{"formula": "amorphous InGaZnO4 cooled from the melt at 3 K/ps", "case": "O atom (neighbours Zn at 2.13 Å (which has 4 O), In at 2.16 Å (5 O), In at 2.16 Å (4 O), In at 2.28 Å (5 O); 2.83 Å from the defect) at an O vacancy (charge +2; the missing O was bonded to 3 In; nearest metals In at 2.2 Å, In at 2.3 Å, In at 2.4 Å, Zn at 2.8 Å and Ga at 3.4 Å), 1 eV broadening, energy scale calibrated to ZnO's measured peak", "xc": "r2SCAN with a full core hole", "remark": "such values missed their lab check; a learned potential made the glass; includes a lasting rearrangement of the glass", "O K-edge absorption threshold (taken at a cross-section of 0.25 Mb) [eV]": 531.62, "O K-edge absorption centroid position in the 528–548 eV window [eV]": 537.97, "O K-edge XANES peak energy (peak 1 of 2) [eV]": 533.0, "absorption peak position E_peak at the O K edge (peak 2 of 2) [eV]": 536.2}